## CdSc2S4 in P-42m, same cell size and shape as CdAl2S4
N12 results
calculated minimum vertical band gap: 2.275 eV
expt.: unstrained CdSc2S4 (spinel, Fd-3m): band gap 2.3 eV

## ordered AuAlSe0.5S1.5 in Cm
PBEsol results
θ_D^el: 169.7 K

## NiAs-type SnCu in P63/mmc, +1.2% biaxial strain in the (10-10) plane
LAK results
DOS near E_F (about ±0.2 eV): 0.314 states/eV per atom
average Fermi velocity: 11.76 10⁵ m/s

## Ca3PbF8 in Pm-3m, (001) in-plane biaxial strain of +0.8%
r²SCAN results
ΔE vs. the undeformed cell: 0.951 meV atom⁻¹
mean in-plane normal stress in the tension-positive convention: 1.313 GPa

## Mn2PtNi9 in P-3m1
r²SCAN results
volume per atom: 11.5 A^3/atom

## Cs2OsO2F4 in C2/m
PBEsol results
remark: doubtful
m_e*: 3.77 m0

## BaSrCdP2 in Cmc2_1
PBEsol results
remark: doubtful
static k value: 17.5

## Ag3NbSe4 in P-43m
r²SCAN results
lowest zone-center optical phonon frequency (negative if imaginary): 38.19 cm-1
average κ_L at room temperature: 1.955 W/(m·K)
Tr(κ_L)/3 at room temperature with zero isotopic mass variance: 1.961 W/(m·K)

## KRbMg3GeP4 in P2
r²SCAN results
remark: without LO-TO splitting
highest phonon wavenumber at q = 0 (without LO–TO splitting): 381 cm-1

## CdSc4C2S in P-6m2
PET-OMat-S (machine-learned potential) results
enthalpy of formation: -0.91 eV per atom

## InGa3As2N2 in Pm
rev-vdW-DF2 results
remark: doubtful: it includes the strain energy of another functional's geometry
excess enthalpy over a mechanical mixture of Pm InGa3As4 and Pm InGa3N4: 211.1 meV atom⁻¹

## LuAlSn in P-6m2
PBEsol results
lowest zone-center optical phonon frequency (negative if imaginary): 72.97 cm-1